DFT results

With r²SCAN+rVV10, we obtain for the reaction Si-O + HCl → Si-Cl + H-O of one molecule with one Si-O bond in amorphous SiOCN (hydrogen content 11 at.%, cell composition Si40O40N18C10H14) (at one 1.62 Å bond picked for a low transition state, with the attacked Si bonded to 3 O and 1 N, and the leaving O to 2 Si at an angle of 111° to the bond) (remark: the glass is a bond-switching model; rough, as the saddle's unstable mode wasn't resolved; the attacked bond doesn't fully break) a zero-point energy correction to the transition-state energy relative to the free gas and the empty glass of 0.13 eV.